DFT results

- bare amorphous InGaZnO4, O atom (in C2H3O2; bonded to C, and to Zn of the surface) of reacted acetic acid (split into C2H3O2 (on In and Zn) and H (on O)), coverage 0.86 per nm²: HSE06 ΔSCF on r²SCAN+rVV10 geometries (remark: its lab check passed, but had no case like this; one small patch, and a learned potential made the glass; other products may be lower) core-level O 1s binding energy (from the vacuum level of the adsorbate-free surface, calibrated to one measured line) 538.07 eV, core-level O 1s binding-energy shift (relative to the substrate's own line) 2.03 eV
- alpha-cristobalite SiO₂ (101) surface, single silanol coverage 4.9 /nm², reaction O-H* + B2H6 → O-B2H5* + H2 (first ligand exchange), periodic surface cell, 1.63 nm²: ωB97M-V//r²SCAN+rVV10 (remark: not checked against measurements) adsorption energy before reaction (negative if bound) -0.30 eV, reaction energy (from the separated reactants to the separated products, at the best site found) -0.80 eV